Computed values

Sc2InAs3O12 (space group No. 74) by r2SCAN -> bulk elastic modulus 159 GPa
GaNaSe2 (space group No. 140) by r²SCAN+rVV10 -> modulus of rigidity (G) 17 GPa, Young's modulus 43 GPa
ScCu2YTe2Se2 (space group No. 156) by HSE06 -> total magnetic moment per atom 0.0 Bohr magnetons per atom
UPdMgO6 (space group No. 149) by r2SCAN -> V/N 12 Å^3/atom
α-CuV2O6 (space group P-1) by r²SCAN+U+rVV10 -> modulus of rigidity (G) 51 GPa, Young's modulus 129 GPa
Ag2MgP2S6 (space group C2/c) by HSE06 -> calculated band gap 3.6 eV
Sn2In3Cu3Pt2Hf5 (space group No. 160) by r²SCAN+rVV10 -> modulus of rigidity (G) 72 GPa, Young's modulus 183 GPa
Ba5Nb2O11 (space group No. 63), (130)-oriented surface by r2SCAN -> surface energy σ 0.7 J/m^2